First-principles data

crystal, symmetry, theory, formation energy [eV per atom]
Li1 O2 Tl1, "I4₁/amd, No. 141", DFT (r2SCAN), -1.24
tetragonal Mn₂RhSn, "I-4m2, No. 119", DFT (r2SCAN), -0.35